* silanol-terminated SiO₂ (α-cristobalite, (101) face) with 4.9 single ≡Si–OH sites per nm², O atom (in a molecule with no bond to the surface; bonded to H and C; donating an H bond to O) of intact adsorbed tBuCOOH, coverage 0.61 per nm²: r2SCAN+rVV10 O–H bond length 0.99 Å, O–C bond length 1.31 Å, H-bond distance between its own H and the accepting O atom 1.69 Å, height z (z = 0 at the top heavy atom of the adsorbate-free surface) 1.6 Å
* hydroxylated α-Al2O3(0001), with 15.3 bridging OH per nm², surface O atom (bonded to H and Al, and to Ti of the adsorbate; donating 2 H bonds to O; 0.2 Å above the adsorbate-free surface's top heavy atom) beside intact adsorbed TiF4, coverage 0.73 per nm²: r2SCAN+rVV10 O–H bond length 1.00 Å, O–Al bond length 1.94 Å, O–Ti bond length to the adsorbate 1.96 Å, shortest donated H-bond distance d(H···O) 1.81 Å
* Ir(111) with a quarter monolayer of O adsorbed at fcc hollows in a (2×2) pattern, surface O atom (bonded to H and 2 Ir; donating an H bond to Br; 0.4 Å above the adsorbate-free surface's top heavy atom) beside reacted HBr (split into Br (on Ir) and H (on O)), coverage 0.98 per nm²: r2SCAN+rVV10 (remark: other products may be lower) O–H bond length 0.97 Å, minimum O–Ir bond length 2.12 Å, maximum bond distance r_max(O–Ir) 2.16 Å, H-bond distance between its own H and the accepting Br atom 2.43 Å
* bare Cu(111), O atom (bonded to H and C, and to Cu of the surface) of intact adsorbed iPrOH, coverage 1.14 per nm²: r2SCAN+rVV10 O–H bond length 0.97 Å, O–C bond length 1.46 Å, O–Cu bond length to the surface 2.18 Å, height z (z = 0 at the top heavy atom of the adsorbate-free surface) 2.3 Å
* amorphous InGaZnO₄ surface at a coverage of 6.9 OH per nm², surface O atom (bonded to H and In, and to Ga of the adsorbate; 0.1 Å above the adsorbate-free surface's top heavy atom) beside reacted GaMe3 (split into C2H6Ga (on O) and CH3 (on Ga)), coverage 0.86 per nm²: r2SCAN+rVV10 (remark: one small patch, and a learned potential made the glass; the surface is metastable, as it has a lower form; other products may be lower) O–H bond length 0.96 Å, O–In bond length 2.14 Å, O–Ga bond length to the adsorbate 2.03 Å
* hydroxylated monoclinic HfO₂(1̄11) surface (2.3 terminal OH/nm², 2.3 bridging OH/nm²), O atom (bonded to H and C; donating an H bond to O) of intact adsorbed HCOOH, coverage 0.76 per nm²: r2SCAN+rVV10 (remark: at best metastable, as a reacted form is lower) O–H bond length 1.02 Å, O–C bond length 1.29 Å, H-bond distance between its own H and the accepting O atom 1.61 Å, height z (z = 0 at the top heavy atom of the adsorbate-free surface) 1.2 Å
* hydroxylated m-ZrO₂(1̄11) at a bridging OH coverage of 4.5 nm⁻², O atom (in Cl2HHfO; bonded to H and Hf, and to Zr of the surface) of the adsorbed product of the step O-HfCl3* + H2O → O-HfCl2(OH)* + HCl (earlier: HfCl4 binds at O-H and loses Cl as HCl), coverage 0.75 per nm²: r2SCAN+rVV10 (remark: the product may have lower forms) O–H bond length 0.97 Å, O–Hf bond length 2.17 Å, O–Zr bond length to the surface 2.18 Å, height z (z = 0 at the top heavy atom of the adsorbate-free surface) 0.9 Å
* clean Rh(111), O atom (bonded to H, and to 3 Rh of the surface) of intact adsorbed OH, coverage 1.01 per nm²: r2SCAN+rVV10 O–H bond length 0.96 Å, min. O-Rh bond length (to surface) 2.12 Å, d_max(O–Rh) to the surface 2.14 Å, height z (z = 0 at the top heavy atom of the adsorbate-free surface) 1.5 Å
* bare AlN (101̄0) substrate, O atom (bonded to H and C, and to Al of the surface) of intact adsorbed acetylacetone (enol), coverage 1.08 per nm²: r2SCAN+rVV10 (remark: at best metastable, as a reacted form is lower) O–H bond length 0.96 Å, O–C bond length 1.57 Å, O–Al bond length to the surface 1.92 Å, height z (z = 0 at the top heavy atom of the adsorbate-free surface) 1.5 Å
* bare, unpassivated NiSi(010) (space group No. 62, Pnma setting, b shortest), O atom (in OH; bonded to H, and to Si of the surface; accepting an H bond from O) of reacted H2O2 (split into 2 × OH (on Si)), coverage 0.89 per nm²: r2SCAN+rVV10 (remark: the thin slab distorts; the surface is metastable, as it has a lower form; other products may be lower) O–H bond length 0.96 Å, O–Si bond length to the surface 1.68 Å, accepted H-bond length (H···acceptor, O donor) 1.87 Å, height z (z = 0 at the top heavy atom of the adsorbate-free surface) 1.6 Å
* ZnO(0001) (wurtzite, hydroxylated, 5.6 bridging OH/nm²), surface O atom (bonded to H and Zn, and to W of the adsorbate; 0.8 Å above the adsorbate-free surface's top heavy atom) beside the adsorbed product of the step O-H* + WF6 → O-WF5* + HF, coverage 0.92 per nm²: r2SCAN+rVV10 (remark: the slab has an unscreened polarization field; the product may have lower forms) O–H bond length 0.96 Å, O–Zn bond length 1.96 Å, O–W bond length to the adsorbate 2.12 Å
* (0001)-oriented 4H-SiC with a single OH attached to every outermost silicon atom, surface O atom (bonded to H and Si; accepting an H bond from O, donating an H bond to O; level with the surface's top heavy atom; one of 12 alike): r2SCAN+rVV10 (remark: an idealized termination) O–H bond length 0.97 Å, O–Si bond length 1.65 Å, H-bond distance between its own H and the accepting O atom 2.14 Å, accepted H-bond length (H···acceptor, O donor) 2.15 Å
* (OH + H)/Si₀.₅Ge₀.₅(100) (Si–OH and Ge–H on each dimer, alternate sides of the row), O atom (in C5H8O2; bonded to H and C; donating an H bond to O) of reacted acetylacetone (enol) (inserted into a surface Ge-Si bond), coverage 0.82 per nm²: r2SCAN+rVV10 (remark: one random arrangement of the alloy; other products may be lower) O–H bond length 0.98 Å, O–C bond length 1.35 Å, H-bond distance between its own H and the accepting O atom 1.79 Å, height z (z = 0 at the top heavy atom of the adsorbate-free surface) 1.7 Å
* bare CoSi2(111), ending in a Si-Co-Si trilayer, O atom (bonded to H and C) of intact adsorbed HCOOH, coverage 0.91 per nm²: r2SCAN+rVV10 (remark: at best metastable, as a reacted form is lower) O–H bond length 1.04 Å, O–C bond length 1.28 Å, height z (z = 0 at the top heavy atom of the adsorbate-free surface) 2.6 Å
* hydroxylated hexagonal La2O3(0001), with 10.0 OH per nm², surface O atom (bonded to H and 3 La; 0.2 Å below the adsorbate-free surface's top heavy atom) beside the adsorbed product of the step O-H* + MoO2Cl2 → O-MoO2Cl* + HCl, coverage 0.83 per nm²: r2SCAN+rVV10 (remark: one of several forms of this termination; the surface is metastable, as it has a lower form; the product may have lower forms) O–H bond length 0.96 Å, minimum O–La bond length 2.44 Å, maximum bond distance r_max(O–La) 3.09 Å
* bare RuAl (110) substrate, O atom (bonded to H and O) of intact adsorbed H2O2, coverage 1.00 per nm²: r2SCAN+rVV10 (remark: at best metastable, as a reacted form is lower) O–H bond length 0.98 Å, bond distance R(O–O) 1.48 Å, height z (z = 0 at the top heavy atom of the adsorbate-free surface) 3.1 Å
* hydroxylated β-Ga₂O₃(010) (5.8 terminal OH/nm², 5.8 bridging OH/nm²), surface O atom (bonded to H and Ga, and to Ga of the adsorbate; donating an H bond to O; 0.4 Å below the adsorbate-free surface's top heavy atom; one of 2 alike) beside the adsorbed product of the step (O)2GaEt* + H2O → (O)2Ga(OH)* + C2H6 (earlier: GaEt3 binds at O-H and loses Et as C2H6, then the grafted group loses Et as C2H6 to another O-H), coverage 0.73 per nm²: r2SCAN+rVV10 (remark: the product may have lower forms) O–H bond length 0.97 Å, O–Ga bond length 1.92 Å, O–Ga bond length to the adsorbate 1.97 Å, H-bond distance between its own H and the accepting O atom 2.02 Å